formula, space group, case, method, work function [eV]
Mn-Co-Al compound MnCoAl12, Amm2, "(100) surface, half a layer of Al termination above 2 Al", r2SCAN, 4.37